1. Sr2CdPAs (Cmc21), (100) surface, 8.7 Å film: HSE mean distance to the nearest neighbour 2.755 Å, distance between the film's outermost nuclei 6.786 Å, shortest distance between two atoms 2.550 Å
2. zinc tantalum oxide (ZnTa$_2$O$_6$) (P4$_2$/mnm), (100)-oriented surface, 4.7 Å slab: r²SCAN electron affinity 4.0 eV
3. beta-Li$_3$TaO$_4$ (C2/c), P at the O position (site 4 of 4), 1 out of 16: GGA-PBEsol lattice constant a 8.931 Å, lattice constant b 8.686 Å, lattice constant c 9.314 Å, mean distance from the doped site to its 6 nearest neighbours 2.392 Å, change in volume per atom 8.016 %
4. CaZnTeO$_5$ (C2/c): HSE theoretical widest gap near the Fermi level 3.869 eV, theoretical gap between filled and empty levels 3.869 eV
5. vanadium iron antimonide (VFeSb) (P6$_3$/mmc), (10$\bar{1}$0)-oriented surface, 11.3 Å slab: r²SCAN mean distance to the nearest neighbour 2.593 Å, distance between the film's outermost nuclei 10.55 Å, shortest distance between two atoms 2.541 Å
6. MgLa2 (Cmcm), (100) surface, 7.6 Å film: HSE (remark: doubtful: it includes the strain energy of another functional's geometry) surface energy 0.8 J/m²
7. intermetallic BaPt$_3$(11$\bar{2}$0) surface (R$\bar{3}$m), 6.8 Å slab: GGA-PBEsol surface energy 1.4 J/m²
8. K$_2$LaO$_6$At (Fm$\bar{3}$m): TASK theoretical band gap 1.7 eV
9. Ag$_2$GeS$_3$ (Cmc2$_1$), Se at the S position (next to 1 Ge), 1 out of 24: HSE (remark: doubtful: it includes the strain energy of another functional's geometry) substitution energy 0.1 eV
10. intermetallic TiPd$_2$ (I4/mmm): GGA-PBEsol (remark: doubtful: it relaxed to a cell whose proportions differ from the given one's by over 8%) density of states within about 0.4 eV of the Fermi level 0.650 states/eV per atom
11. B$_6$PAs$_3$Sb$_2$ (P3m1), neutral missing P atom, 48 atoms/cell: LDA net spin moment of the cell 1 μB
12. yttrium scandium niobium oxide (YScNb$_2$O$_8$) (I$\bar{4}$): GGA-PBEsol (remark: doubtful) hole mass (harmonic mean over directions) 1.850 m_e
13. Cd$_2$Zn$_3$S$_3$Se$_2$(100) surface (Imm2), 6.0 Å slab: HSE electron affinity 3.6 eV
14. InSbS$_4$ (P2/m), atomically thin sheet, number of layers: 1: r²SCAN+rVV10 cleavage energy 0.3 J/m²
15. intermetallic FeNi$_3$Ga$_{12}$ (Amm2): r²SCAN (remark: doubtful: it includes the strain energy of another functional's geometry) energy of mixing from NiGa3 and FeGa3 in the P42/mnm structure -2.729 meV/atom
16. intermetallic Pd$_{12}$In$_3$Sn (P4/mmm), Cd at the In position (site 1 of 2), 1 out of 6: PET-MAD-S 1.6 (machine-learned potential) substitution energy 0.7 eV
17. intermetallic Hf$_2$TiNi$_2$ (Immm): PET-OMat-S (machine-learned potential) energy of formation -0.3 eV per atom
18. La2PtPd2 (Immm), (001) surface, 4.0 Å film: rev-vdW-DF2 (remark: doubtful: it includes the strain energy of another functional's geometry) surface energy 1.7 J/m²
19. Pb$_2$SO$_4$F$_2$(001) surface (C2/c), 8.2 Å slab: r²SCAN electron affinity 1.8 eV
20. intermetallic Sc$_4$Co$_2$Au (R$\bar{3}$m): GGA-PBEsol volume 17 Å³ per atom
21. Zn$_4$SSe$_3$ (P3m1), neutral antisite Zn on the S sublattice, 32-atom supercell, referenced to the pure elements: LDA (remark: doubtful: it includes the strain energy of another functional's geometry) defect formation energy 4.4 eV
22. intermetallic Rh$_5$AgIn$_4$(110) surface (P4/mmm), 9.0 Å slab: HSE12s density of states within about 0.2 eV of the Fermi level 0.473 states/eV per atom
23. alpha-CsReO$_4$(001) surface, 7.3 Å slab: GGA-PBEsol ionization potential 7.3 eV
24. LiBa2CuP2 (P-6m2), (11-20) surface, 10.7 Å film: HSE theoretical band gap 1.3 eV
25. rhodium boride (Rh$_2$B) (Pnnm): PET-MAD-S 1.6 (machine-learned potential) (remark: doubtful: it relaxed to a cell whose proportions differ from the given one's by over 8%) bulk modulus 244 GPa
26. LiH$_2$SeI (Pmma), Sb at the Se position, 1 out of 8: LDA net spin moment of the cell 1 μB, largest spin moment on one atom 0.304 μB
27. delta-AuSn, Ir at the Sn position, 1 out of 16: HSE density of states within about 0.4 eV of the Fermi level 0.339 states/eV per atom
28. In$_4$GeS$_3$ (Pmmn), Au at the Ge position, 1 out of 4: vdW-DF-cx density of states within about 0.4 eV of the Fermi level 0.194 states/eV per atom
29. Ga$_2$PAs (P1), Al at the Ga position (site 3 of 4), +2% biaxial strain in the (010) plane (cubic {110}), 1 in 16 substituted: LDA (remark: doubtful: it includes the strain energy of another functional's geometry) substitution energy -0.4 eV
30. RhNbO4 (P2/c), (010) surface, 17.1 Å film: MACE-MPA-0 (machine-learned potential) surface energy 1.0 J/m²
31. Cd$_4$Te$_2$SSe (Cm): HSE mean distance from S to its 4 nearest neighbours 2.606 Å, mean distance from Te to its 4 nearest neighbours 2.809 Å
32. vanadium indium oxide (VInO$_3$) (R3c): TPSS reflectance at 589 nm 19.08 %, refractive index at 589 nm 2.502, extinction coefficient at 589 nm 0.322, refractive index at 193 nm 2.060, extinction coefficient at 193 nm 1.423